Calculated properties

bare rutile TiO2(110), ordered monolayer of the carboxylic acid C12H24O2 (R-COOH → RCOO* + H*, R = undecyl, H* on a surface anion) by rev-vdW-DF2 (remark: not checked against measurements; sensitive to the slab's thickness; a small difference, which magnifies errors) => grafting energy per additional molecule between grafting densities of 2.61 and 3.49 nm⁻² (negative = favourable) -2.2 eV